crystal; symmetry; system; theory; remark; result
Si3N4 (amorphous, 4.3 NH2 + 4.3 NH per nm²); -; "C atom (bonded to 3 H and C; one of 3 alike) of intact adsorbed AlEt3, adsorbate coverage of 0.86 per nm²"; PBEsol ΔSCF on r2SCAN+rVV10 geometries; "its lab check passed, but had no case like this; one small patch, and a learned potential made the glass; the surface is metastable, as it has a lower form"; C 1s XPS binding energy referred to the vacuum level of the surface before adsorption and calibrated to a single measured peak 288.14 eV
Si; No. 227; recoil event initiated on the silicon sublattice, primary knock-on atom with 4 bonds to silicon, 0 K simulation cell of 144 atoms, launched roughly 3° off [-3-1-1] and 57° from head-on toward a bonded neighbor, launch line passing 0.2 Å from the silicon atom 4.5 Å ahead; r2SCAN molecular dynamics; -; "maximum kinetic energy of any atom other than the PKA at a recoil energy of 6.91 eV 2.7 eV; maximum kinetic energy of any atom other than the PKA at a recoil energy of 8.29 eV 2.7 eV; maximum kinetic energy of any atom other than the PKA at a recoil energy of 9.95 eV 2.5 eV; maximum kinetic energy of any atom other than the PKA at a recoil energy of 11.9 eV 1.9 eV; maximum kinetic energy of any atom other than the PKA at a recoil energy of 14.3 eV 3.2 eV; maximum kinetic energy of any atom other than the PKA at a recoil energy of 17.2 eV 4.8 eV"
amorphous In-Ga-Zn-O (In:Ga:Zn = 5:1:3); -; "O atom (bonded to 2 In and 2 Zn; 3.02 Å from the defect) at interstitial H (charge -1; as a hydroxyl; nearest metals Zn at 2.4 Å, In at 2.5 Å, In at 2.6 Å, In at 2.9 Å and In at 3.1 Å)"; HSE06 on r2SCAN geometries; "such values missed their lab check; a learned potential made the glass; it may ionize in a larger cell; metals trap two of the electrons, and in HSE06 such forms are almost never as stable as charge +1; includes a lasting rearrangement of the glass"; oxygen-17 quadrupolar coupling C_Q 4.04 MHz
TiN(100) (clean surface); -; "N atom (in C9H17HfN2; bonded to 2 C and Hf, and to Ti of the surface; one of 2 alike) of the adsorbed product of the step HfCp(NMe2)3 → Hf(C5H5)(NMe2)2* + NMe2*, adsorbate coverage of 0.86 per nm²"; RPBE ΔSCF on r2SCAN+rVV10 geometries; "its lab check passed, but had no case like this; the program warned about the relaxation's electronic state; the product may have lower forms; the hole is probably overscreened in this small cell"; "Fermi-referenced N 1s XPS binding energy calibrated to a single measured peak 399.18 eV; N 1s core-level shift with respect to the substrate line 1.96 eV"
the reaction Mo(CH3C(O)CC(CH3)O)* → Mo* + CH3C(O)CC(CH3)O* on Mo(110); -; -; harmonic transition-state theory on r2SCAN+rVV10//rev-vdW-DF2; the same calculation in rev-vdW-DF2 missed its lab check on barriers; "log10 k_fwd (s⁻¹) at 200 °C 6.9; log10 k_fwd (s⁻¹) at 300 °C 7.9; log10 k_fwd (s⁻¹) at 400 °C 8.6; log₁₀(k_−1/s⁻¹), reverse step, per site with θ = 1 for each reacting adsorbate, T = 300 °C 4.6"
pristine (110) facet of rutile-type GeO2; -; "surface O atom (bonded to 3 Ge; 2.4 Å below the surface's top heavy atom; one of 6 alike)"; PBEsol ΔSCF on r2SCAN+rVV10 geometries; its lab check passed, but had no case like this; "E_B(O 1s) (E_vac = 0, calibrated to one experimental line) 537.27 eV; O 1s core-level shift with respect to the substrate line -0.66 eV"
rutile SnO2; No. 136; Cl_i; r2SCAN with HSE06 band edges; "a lower state may be missing; a further charge may be stable"; "maximum stable charge state, q_max 3 e; lowest stable defect charge state -1 e"
amorphous InGaZnO4 quenched at 270 K/ps; -; "O atom (bonded to 2 In, 1 Ga and 1 Zn; 3.39 Å from the defect) at interstitial H (charge -1; as a hydroxyl; nearest metals Zn at 2.4 Å, Ga at 2.4 Å, Ga at 2.5 Å, In at 2.7 Å and Zn at 2.7 Å)"; HSE06 on r2SCAN geometries; "such values missed their lab check; a learned potential made the glass; the structure isn't a minimum in HSE06; it may ionize in a larger cell; metals trap two of the electrons, and in HSE06 such forms are almost never as stable as charge +1"; oxygen-17 quadrupolar coupling C_Q -2.77 MHz
reaction AlHF2(g) + e⁻ → AlF2⁻(g) + H(g); -; -; B2GP-PLYP-D3(BJ)//ωB97X-D3(BJ); not checked against measurements; minimum energy thermochemically required for the reaction at 0 K 1.68 eV
T-phase (P42/nmc) ZrO2 (101) film with 2 layers of metal ions and vacuum on both sides; -; indices based on a 3.6 × 3.6 × 5.2 Å unit cell, F substituted for 4 O per 45 Å² on each face, 2 F per O removed; r2SCAN+rVV10; "not checked against measurements; the film left that phase as it relaxed, and what it became depends on the search; the phase may yet survive in DFT"; "mean cation–O bond length for 3-coordinate O at the surface 2.10 angstrom; average q_Bader of surface O bound to 3 cations -1.30 e"
the aqueous cleavage of the Si-H bond of SiHF2-H by HF; -; 3 further explicit waters, etchant at 1 mol/L, associative path; DLPNO-CCSD(T)/CBS//B3LYP-D4 plus ωB97M-V/SMD solvation; "this method missed its lab check; the change with temperature is unreliable"; common logarithm of the transition-state theory (TST) rate per bond per second in 1 molar etchant at 80 °C 2.7
amorphous In-Ga-Zn-O (In:Ga:Zn = 1:1:4); -; "O atom (bonded to 1 In, 1 Ga and 1 Zn; 2.96 Å from the defect) at an O vacancy holding one H (charge -1; as H on metal; the missing O was bonded to 1 Ga and 3 Zn; nearest metals Ga at 1.7 Å, Zn at 2.0 Å, Zn at 2.5 Å, Zn at 2.6 Å and Zn at 3.3 Å)"; DFT-r2SCAN; "such values missed their lab check; a learned potential made the glass; it may ionize in a larger cell; metals trap two of the electrons, and in HSE06 such forms are almost never as stable as charge +1; includes a lasting rearrangement of the glass"; "oxygen-17 quadrupolar coupling C_Q 5.00 MHz; η (EFG) 0.55"